Simulation summary

Within r2SCAN, Se2Ta [P2_1/c] is found to have a formation energy per atom of -0.8 eV per atom.

Within HSEsol, C2MoNb [P-6] is found to have a computed band-gap energy of 0.0 eV.